compound; symmetry; system; theory; result; experiment
S; P-1; -; r²SCAN+D3(BJ); "cell parameter a 5.414 angstrom; lattice parameter b 9.736 angstrom; unit-cell parameter c 14.44 angstrom; mass density 2.039 g cm⁻³; mean nearest-neighbor separation 2.047 angstrom; minimum first-shell distance around S 2.042 angstrom"; S (α, orthorhombic, Fddd): density 2 g/cm³
Ba3SnHf2O9; P4/mmm; at 1.5 GPa; r²SCAN; "cell parameter a 4.148 angstrom; unit-cell parameter c 12.39 angstrom; mass density 8.035 g cm⁻³; mean nearest-neighbor separation 2.238 angstrom; average nearest-neighbor distance at the 12-coordinate Ba site 2.929 angstrom"; -
Al4GaNP4; Imm2; +1% strain applied along the [001] axis; r²SCAN; "cell parameter a 3.726 angstrom; lattice parameter b 18.70 angstrom; unit-cell parameter c 5.248 angstrom; mass density 2.866 g cm⁻³; mean nearest-neighbor separation 2.189 angstrom; minimum first-shell distance around Ga 2.176 angstrom"; -
ordered Mg0.25Hg0.25Zn0.5Te0.5Se0.5; P1; -; HSE06; "cell parameter a 6.120 angstrom; lattice parameter b 6.128 angstrom; unit-cell parameter c 7.408 angstrom; mass density 5.625 g cm⁻³; mean nearest-neighbor separation 2.568 angstrom"; -